First-principles data

We ran GGA-PBEsol on CaMgMnBi2 [P-3m1] and found that its magnetization μ_0M (PBEsol) is 0.00 T.